DFT results

When a shorted capacitor of wurtzite AlN (0001) between RhAl(110) electrodes (8 cation planes thick, CsCl-type RhAl strained to fit the film, abrupt single-domain model, polarized from bottom to top, with one N vacancy in the outermost layer at the top interface, one per 83 Å², neutral cell) is calculated with r2SCAN+rVV10 (remark: not checked against measurements; the electrode is strained by up to 6.4%), the uncorrected energy cost of creating a vacancy, taking N₂ at 0 K as the reference state is 3.59 eV, the Bader electron transfer ΔN (defect → bottom-electrode atoms) is 0.04 and the number of electrons donated by the defect to the top electrode's own atoms (Bader analysis) is 0.65.